Simulation summary

According to DFT-PBEsol, Hg_Ga (site 2 of 5) in Rh3Ga5 (P-1) (1 in every 20 substituted) has a substitution energy E_sub of 1.58 eV.